YWN2 [Pnma] | DFT-r2SCAN (remark: without scattering by electrons; metallic, and in good metals electrons carry most of the heat; the lattice part leaves out scattering by electrons, so may be too high) | κ_lat along the a axis at 300 K from the phonon Boltzmann equation in r2SCAN: 17.80 W/mK | κ_L along b at 300 K (r2SCAN, phonon BTE): 34.64 W/mK | lattice contribution to the c-axis thermal conductivity at 300 K from Boltzmann transport theory at the r2SCAN level: 16.99 W/mK | r2SCAN-BTE orientationally averaged lattice thermal conductivity at 300 K in the isotopically pure limit: 23.60 W/mK | max. principal κ_L (300 K, BTE, r2SCAN): 34.64 W/mK
Ag2MgGeS4 [I-4] | DFT-r2SCAN | κ_lat along the a axis at 300 K from the phonon Boltzmann equation in r2SCAN: 0.71 W/mK | κ_L along b at 300 K (r2SCAN, phonon BTE): 0.71 W/mK | lattice contribution to the c-axis thermal conductivity at 300 K from Boltzmann transport theory at the r2SCAN level: 0.61 W/mK | cutoff MFP giving half of the total lattice thermal conductivity at 300 K by the BTE with the r2SCAN meta-GGA: 6.8 nm | r2SCAN-BTE orientationally averaged lattice thermal conductivity at 300 K in the isotopically pure limit: 0.68 W/mK | four-phonon contribution to the total scattering rate of heat-carrying phonons at 300 K (BTE, r2SCAN): 31.9 %
FeSbTe [P21/c, no. 14] | r2SCAN+rVV10 | κ_lat along the a axis at 300 K from the phonon Boltzmann equation in r2SCAN: 17.10 W/mK | κ_L along b at 300 K (r2SCAN, phonon BTE): 17.72 W/mK | lattice contribution to the c-axis thermal conductivity at 300 K from Boltzmann transport theory at the r2SCAN level: 18.00 W/mK | cutoff MFP giving half of the total lattice thermal conductivity at 300 K by the BTE with the r2SCAN meta-GGA: 100.5 nm | r2SCAN-BTE orientationally averaged lattice thermal conductivity at 300 K in the isotopically pure limit: 17.77 W/mK | four-phonon contribution to the total scattering rate of heat-carrying phonons at 300 K (BTE, r2SCAN): 2.1 %
Li2SnSe3 [Cc, no. 9] | r2SCAN+rVV10 | κ_lat along the a axis at 300 K from the phonon Boltzmann equation in r2SCAN: 2.70 W/mK | κ_L along b at 300 K (r2SCAN, phonon BTE): 2.55 W/mK | lattice contribution to the c-axis thermal conductivity at 300 K from Boltzmann transport theory at the r2SCAN level: 3.72 W/mK | cutoff MFP giving half of the total lattice thermal conductivity at 300 K by the BTE with the r2SCAN meta-GGA: 53.4 nm | r2SCAN-BTE orientationally averaged lattice thermal conductivity at 300 K in the isotopically pure limit: 2.94 W/mK | four-phonon contribution to the total scattering rate of heat-carrying phonons at 300 K (BTE, r2SCAN): 16.2 %
Tb2SnS5 [Pbam, no. 55] | DFT-r2SCAN | κ_lat along the a axis at 300 K from the phonon Boltzmann equation in r2SCAN: 2.61 W/mK | κ_L along b at 300 K (r2SCAN, phonon BTE): 3.60 W/mK | lattice contribution to the c-axis thermal conductivity at 300 K from Boltzmann transport theory at the r2SCAN level: 4.75 W/mK | cutoff MFP giving half of the total lattice thermal conductivity at 300 K by the BTE with the r2SCAN meta-GGA: 29.6 nm | r2SCAN-BTE orientationally averaged lattice thermal conductivity at 300 K in the isotopically pure limit: 3.68 W/mK | four-phonon contribution to the total scattering rate of heat-carrying phonons at 300 K (BTE, r2SCAN): 4.9 %
SrIn2As2 [P63/mmc, no. 194] | DFT-r2SCAN (remark: without scattering by electrons) | κ_lat along the a axis at 300 K from the phonon Boltzmann equation in r2SCAN: 5.56 W/mK | κ_L along b at 300 K (r2SCAN, phonon BTE): 5.56 W/mK | lattice contribution to the c-axis thermal conductivity at 300 K from Boltzmann transport theory at the r2SCAN level: 4.08 W/mK | r2SCAN-BTE orientationally averaged lattice thermal conductivity at 300 K in the isotopically pure limit: 5.08 W/mK | max. principal κ_L (300 K, BTE, r2SCAN): 5.56 W/mK
InAlTe3 [Cc, no. 9] | DFT-r2SCAN | κ_lat along the a axis at 300 K from the phonon Boltzmann equation in r2SCAN: 2.62 W/mK | κ_L along b at 300 K (r2SCAN, phonon BTE): 1.93 W/mK | lattice contribution to the c-axis thermal conductivity at 300 K from Boltzmann transport theory at the r2SCAN level: 3.02 W/mK | cutoff MFP giving half of the total lattice thermal conductivity at 300 K by the BTE with the r2SCAN meta-GGA: 75.0 nm | r2SCAN-BTE orientationally averaged lattice thermal conductivity at 300 K in the isotopically pure limit: 2.49 W/mK | four-phonon contribution to the total scattering rate of heat-carrying phonons at 300 K (BTE, r2SCAN): 11.0 %
Cu2MgSiTe4 [I-42m, no. 121] | DFT-r2SCAN | κ_lat along the a axis at 300 K from the phonon Boltzmann equation in r2SCAN: 6.61 W/mK | κ_L along b at 300 K (r2SCAN, phonon BTE): 6.61 W/mK | lattice contribution to the c-axis thermal conductivity at 300 K from Boltzmann transport theory at the r2SCAN level: 5.26 W/mK | cutoff MFP giving half of the total lattice thermal conductivity at 300 K by the BTE with the r2SCAN meta-GGA: 111.1 nm | r2SCAN-BTE orientationally averaged lattice thermal conductivity at 300 K in the isotopically pure limit: 6.29 W/mK | four-phonon contribution to the total scattering rate of heat-carrying phonons at 300 K (BTE, r2SCAN): 16.6 %
iron thioaluminate (FeAl2S4) [P-3m1, no. 164] | r2SCAN+rVV10 (remark: without scattering by spins) | κ_lat along the a axis at 300 K from the phonon Boltzmann equation in r2SCAN: 11.05 W/mK | κ_L along b at 300 K (r2SCAN, phonon BTE): 11.05 W/mK | lattice contribution to the c-axis thermal conductivity at 300 K from Boltzmann transport theory at the r2SCAN level: 2.09 W/mK | r2SCAN-BTE orientationally averaged lattice thermal conductivity at 300 K in the isotopically pure limit: 8.10 W/mK | lattice thermal conductivity along the most conductive direction at 300 K (dispersion-corrected r2SCAN): 11.0 W/mK
Ti8O13 [R-3, no. 148] | DFT-r2SCAN | κ_lat along the a axis at 300 K from the phonon Boltzmann equation in r2SCAN: 2.48 W/mK | κ_L along b at 300 K (r2SCAN, phonon BTE): 2.48 W/mK | lattice contribution to the c-axis thermal conductivity at 300 K from Boltzmann transport theory at the r2SCAN level: 2.81 W/mK | cutoff MFP giving half of the total lattice thermal conductivity at 300 K by the BTE with the r2SCAN meta-GGA: 27.4 nm | r2SCAN-BTE orientationally averaged lattice thermal conductivity at 300 K in the isotopically pure limit: 2.59 W/mK | four-phonon contribution to the total scattering rate of heat-carrying phonons at 300 K (BTE, r2SCAN): 7.0 %
Y2SnTe [P4/mmm] | r2SCAN+rVV10 (remark: without scattering by electrons; metallic, and in good metals electrons carry most of the heat; the lattice part leaves out scattering by electrons, so may be too high) | κ_lat along the a axis at 300 K from the phonon Boltzmann equation in r2SCAN: 26.78 W/mK | κ_L along b at 300 K (r2SCAN, phonon BTE): 26.78 W/mK | lattice contribution to the c-axis thermal conductivity at 300 K from Boltzmann transport theory at the r2SCAN level: 28.51 W/mK | r2SCAN-BTE orientationally averaged lattice thermal conductivity at 300 K in the isotopically pure limit: 28.97 W/mK | max. principal κ_L (300 K, BTE, r2SCAN): 28.51 W/mK
SmGd3Al4O12 [Pm] | DFT-r2SCAN (remark: without scattering by spins) | κ_lat along the a axis at 300 K from the phonon Boltzmann equation in r2SCAN: 10.52 W/mK | κ_L along b at 300 K (r2SCAN, phonon BTE): 9.44 W/mK | lattice contribution to the c-axis thermal conductivity at 300 K from Boltzmann transport theory at the r2SCAN level: 8.81 W/mK | r2SCAN-BTE orientationally averaged lattice thermal conductivity at 300 K in the isotopically pure limit: 9.65 W/mK | max. principal κ_L (300 K, BTE, r2SCAN): 10.52 W/mK
Sr3W2O9 [C2/c, no. 15] | DFT-r2SCAN | κ_lat along the a axis at 300 K from the phonon Boltzmann equation in r2SCAN: 2.03 W/mK | κ_L along b at 300 K (r2SCAN, phonon BTE): 1.81 W/mK | lattice contribution to the c-axis thermal conductivity at 300 K from Boltzmann transport theory at the r2SCAN level: 1.11 W/mK | cutoff MFP giving half of the total lattice thermal conductivity at 300 K by the BTE with the r2SCAN meta-GGA: 2.0 nm | r2SCAN-BTE orientationally averaged lattice thermal conductivity at 300 K in the isotopically pure limit: 1.65 W/mK | four-phonon contribution to the total scattering rate of heat-carrying phonons at 300 K (BTE, r2SCAN): 16.3 %
GaSiTe3 [P-31m, no. 162] | r2SCAN+rVV10 | κ_lat along the a axis at 300 K from the phonon Boltzmann equation in r2SCAN: 1.51 W/mK | κ_L along b at 300 K (r2SCAN, phonon BTE): 1.51 W/mK | lattice contribution to the c-axis thermal conductivity at 300 K from Boltzmann transport theory at the r2SCAN level: 0.74 W/mK | cutoff MFP giving half of the total lattice thermal conductivity at 300 K by the BTE with the r2SCAN meta-GGA: 23.7 nm | r2SCAN-BTE orientationally averaged lattice thermal conductivity at 300 K in the isotopically pure limit: 1.27 W/mK | four-phonon contribution to the total scattering rate of heat-carrying phonons at 300 K (BTE, r2SCAN): 6.6 %
magnesium zirconate (MgZrO3) [R3c, no. 161] | DFT-r2SCAN | κ_lat along the a axis at 300 K from the phonon Boltzmann equation in r2SCAN: 10.27 W/mK | κ_L along b at 300 K (r2SCAN, phonon BTE): 10.27 W/mK | lattice contribution to the c-axis thermal conductivity at 300 K from Boltzmann transport theory at the r2SCAN level: 11.26 W/mK | cutoff MFP giving half of the total lattice thermal conductivity at 300 K by the BTE with the r2SCAN meta-GGA: 50.5 nm | r2SCAN-BTE orientationally averaged lattice thermal conductivity at 300 K in the isotopically pure limit: 10.75 W/mK | four-phonon contribution to the total scattering rate of heat-carrying phonons at 300 K (BTE, r2SCAN): 3.3 %
HgZnSeS [R3m, no. 160] | DFT-r2SCAN | κ_lat along the a axis at 300 K from the phonon Boltzmann equation in r2SCAN: 2.36 W/mK | κ_L along b at 300 K (r2SCAN, phonon BTE): 2.36 W/mK | lattice contribution to the c-axis thermal conductivity at 300 K from Boltzmann transport theory at the r2SCAN level: 1.21 W/mK | cutoff MFP giving half of the total lattice thermal conductivity at 300 K by the BTE with the r2SCAN meta-GGA: 13.6 nm | r2SCAN-BTE orientationally averaged lattice thermal conductivity at 300 K in the isotopically pure limit: 2.00 W/mK | four-phonon contribution to the total scattering rate of heat-carrying phonons at 300 K (BTE, r2SCAN): 33.8 %